First-principles data

Within r2SCAN-D4//ωB97X-D3(BJ), the gas-phase reaction B(CH3)3 + CH3OH → B(CH3)2(OCH3) + CH4 (remark: the same calculation in ωB97M-V missed its lab check on activation energies) is found to have a ΔH‡(298 K) relative to separated reactants on the singlet surface of 62.9 kJ mol⁻¹.
Pca2₁ ZrO2 with Y on 6.25% and V on 6.25% of the cation sites (stress-free, one quasi-random Zr28Y2V2O64 cell, uniform polarization reversal through the tetragonal structure) was studied in r2SCAN+rVV10 (remark: not checked against measurements; the path passes a structure below both polar states; probably an upper bound), where its polarization reversal barrier equals 5.7 meV per formula unit.